PBE0-D3(BJ)//ωB97X-D3(BJ) predicts that an intermediate of the gas-phase protolysis Ti(N(CH3)2)3Cp + HI → Ti(N(CH3)2)2CpI + HN(CH3)2 (singlet, whose only reacting bonds are the old Ti-N and the new H-N) (remark: not checked against measurements) has an enthalpy at 298 K with respect to the infinitely separated reactants of -116.4 kJ/mol.
ωB97M-V//ωB97X-D3(BJ) predicts that the encounter complex in the gas-phase protolytic reaction of Zr(OH)₂F₂ with H₂O yielding Zr(OH)₃F and HF (singlet) (remark: not checked against measurements) has an enthalpy at 298 K with respect to the infinitely separated reactants of -57.5 kJ/mol.
ωB97M-V//ωB97X-D3(BJ) (ωB97X-V for some structures) predicts that the reactant complex of the gas-phase protolysis Ni(acac)2 + HCOOH → Ni(HCOO)(acac) + Hacac (triplet; Hacac: acetylacetone (enol), acac: acetylacetonate) (remark: not checked against measurements; a ground state's spin is unsure) has an enthalpy at 298 K with respect to the infinitely separated reactants of -80.6 kJ/mol.
PBE0-D3(BJ)//ωB97X-D3(BJ) predicts that the product complex of the gas-phase abstraction Ir(Me-amd)(CO)2 + OH → Ir(CH3NC(CH3)NCH2)(CO)2 + H2O (doublet; Me-amd: N,N'-dimethylacetamidinate) (remark: not checked against measurements) has an enthalpy at 298 K with respect to the infinitely separated reactants of -151.1 kJ/mol.